Simulation summary

| Compound | Space group | System | Method | Remark | Result |
|---|---|---|---|---|---|
| Bi1 La5 Se4 | #71 | - | r2SCAN+rVV10 | - | ε″ (interband, 0.5 eV) 30; ε″ (interband, 0.75 eV) 8.5; ε″ (interband, 1 eV) 4.1; ε″ (interband, 1.25 eV) 2.5; ε″ (interband, 1.5 eV) 2.5; ε″ (interband, 2 eV) 3.8 |
| B1 Ba1 F10 Ta1 | #13 | - | r2SCAN shifted to the HSE06 gap | - | direct optical absorption onset E_onset at 1 μm⁻¹ 8.34 eV; calculated onset–gap separation (E_onset − E_gap) 0.09 eV; direct optical absorption onset E_onset at 10 μm⁻¹ 8.90 eV; direct contribution to the absorption coefficient at 589 nm 0.00 per μm; theoretical maximum power conversion efficiency of a 0.5 μm thick solar cell from direct absorption 0.0 % |
| Cu2 Mn1 O4 | #141 | - | r2SCAN+U | - | atomic volume 11 Å3/atom |
| ordered ZnTe₀.₈Se₀.₂ | #156 | - | r2SCAN+rVV10 | - | shear modulus μ 25.2 GPa; modulus of elasticity in tension 65.4 GPa; ν 0.30; mass per unit volume 5.64 g/cc; bulk modulus B 54.3 GPa; elastic anisotropy index Aᵁ 0.27 |
| Mo6 Se8 Sr1 | #148 | - | DFT-r2SCAN | - | ε″ (interband, 0.5 eV) 6.4; ε″ (interband, 0.75 eV) 9.1; ε″ (interband, 1 eV) 5.3; ε″ (interband, 1.25 eV) 2.9; ε″ (interband, 1.5 eV) 2.4; ε″ (interband, 2 eV) 4.7 |
| Fe2 Ni1 | #71 | - | DFT-r2SCAN | - | density of states at the Fermi level 0.53 per eV per atom |
| AgZnGa | I4mm | - | DFT-r2SCAN | - | mean atoms-in-molecules (AIM) charge on Ag -0.32 e; mean atoms-in-molecules (AIM) charge on Zn 0.20 e; mean atoms-in-molecules (AIM) charge on Ga 0.12 e |
| B6 Cr2 Ta1 | #191 | - | DFT-r2SCAN | metallic, and in good metals electrons carry most of the heat | ratio of bulk to shear moduli (K/G) 1.16; longitudinal sound velocity v_L 8.35 km/s; transverse wave speed c_T 5.28 km/s; Debye sound velocity v_D 5.81 km/s; Debye temperature θ_D 852 K; κ_L,min 2.6 W/(m K) |
| AlZr6N4 | Cmcm | - | DFT-r2SCAN | - | aluminum 3p occupation number per atom 2.3; occupied Al 3p band centre relative to E_F -2.33 eV; zirconium 4d occupation number per atom 2.7; occupied Zr 4d band centre relative to E_F -3.10 eV; nitrogen 2p occupation number per atom 4.1; occupied N 2p band centre relative to E_F -5.13 eV |
| Ga2 Pt2 Ti3 | #12 | - | DFT-r2SCAN | - | gallium 4p occupation number per atom 2.5; occupied Ga 4p band centre relative to E_F -3.63 eV |
| Br1 Cl1 In1 K1 | #99 | - | r2SCAN + spin-orbit coupling | - | spin splitting ΔE_VB 4 meV; valence-band spin-splitting coefficient α 0.31 eV Å; conduction-electron spin splitting 14 meV; SOC-induced spin-splitting parameter α (conduction band) 0.47 eV Å |
| Y4Pd3Al | Pmm2 | - | DFT-r2SCAN | - | 400–700 nm absorption cross section per volume of a sphere in water in the small-particle limit 25 μm²/μm³; 700–1350 nm absorption cross section per volume of a sphere in water in the small-particle limit 5.8 μm²/μm³ |
| ScMn6Al6 | Imm2 | - | DFT-r2SCAN | - | scandium 3d occupation number per atom 1.9; occupied Sc 3d band centre relative to E_F -1.87 eV; manganese 3d occupation number per atom 5.7; occupied Mn 3d band centre relative to E_F -2.74 eV; aluminum 3p occupation number per atom 2.4; occupied Al 3p band centre relative to E_F -3.31 eV |
| C₈H₈O₂ | #2 | - | r2SCAN+rVV10 | - | splitting of the top two valence bands 0.28 eV |
| CsMgFe2I8 | P1 | 57Fe Mössbauer spectrum | r2SCAN+rVV10 | - | average isomer shift relative to α-Fe 0.51 mm/s |
| Bi2O2Se | C2/c | - | GW (G0W0@r2SCAN) | - | calculated energy band gap 1.7 eV |